amorphous InGaZnO₄, O atom (bonded to 2 In, 1 Ga and 1 Zn; 2.55 Å from the defect) at interstitial H (charge -1; as H on metal; nearest metals Zn at 1.7 Å, In at 1.8 Å, Zn at 2.8 Å, In at 2.8 Å and Ga at 2.9 Å) by HSE06 on r2SCAN geometries (remark: such values missed their lab check; a learned potential made the glass; usually not the lowest form at this charge) => C_Q(¹⁷O) -2.50 MHz